DFT results

r²SCAN gives Zr-site Re in amorphous ZrB2 (sample mean, one value per site) (remark: not checked against measurements; a learned potential made the glass; the electronic state varies in some hops; sites were chosen for an easy hop of the host's atom) a migration energy for exchange with a neighbouring Zr vacancy of 2.38 eV and a vacancy-hop activation energy relative to Zr self-diffusion (migration barrier difference minus binding energy) of 0.97 eV.

r²SCAN gives Zr-site In in amorphous Zr41Si11N48 (sample mean, one value per site) (remark: not checked against measurements; a learned potential made the glass; other atoms move most in some hops; sites were chosen for an easy hop of the host's atom) a migration energy for exchange with a neighbouring Zr vacancy of 0.67 eV.

PBEsol on r2SCAN geometries gives Zr-site Ta in amorphous ZrB2 (sample mean, one value per site) (remark: not checked against measurements; a learned potential made the glass; sites were chosen for an easy hop of the host's atom) a migration energy for exchange with a neighbouring Zr vacancy of 2.21 eV.